Simulation summary

crystal; space group; theory; splitting of the top two valence bands [eV]
OsNa3H7; P42/mnm; r2SCAN; 0.00
C13H12Cl2N4OS; P-1; r²SCAN+rVV10; 0.00
In2Rb2As2O; C2/m; r²SCAN+rVV10; 0.00
PdS6Br2; P-1; r²SCAN+rVV10; 0.08
Rb2Pd3S4; Fmmm; r2SCAN; 0.02
C16H6AuCuF10N2; P1; r²SCAN+rVV10; 0.44
C14H12CaN2O10; P-1; r²SCAN+rVV10; 0.04
AuKI6; P-1; r²SCAN+rVV10; 0.10
Na2HgSnCl6; R3; r²SCAN+rVV10; 1.42
Zn3SnF8; Cm; r2SCAN; 0.72
PaPdKSe3; Cmcm; r²SCAN+rVV10; 0.03
C38H34N6O2; P-1; r²SCAN+rVV10; 1.07
silver thioantimonite; P21/c; r2SCAN; 0.00
rubidium hexafluoroplatinate(IV); P-3m1; r2SCAN; 0.00
Ac2GeBr2; R-3m; r²SCAN+rVV10; 0.00
Mg2(PO4)(OH); Pnma; r2SCAN; 0.00
SmPr2N3; P-3m1; r2SCAN; 0.00
Ca3MgSe4; P4/mmm; r²SCAN+rVV10; 0.00
CaSeO4; I41/a; r2SCAN; 0.00
ReMg2KN4; Pmn21; r2SCAN; 0.03
HgCa2Cs3F9; P-3m1; r2SCAN; 0.00
C32H30Si2; P-1; r²SCAN+rVV10; 0.86
Sn2Zn2AsP3; C2; r2SCAN; 0.00
Li2PbThBr8; P-1; r²SCAN+rVV10; 0.28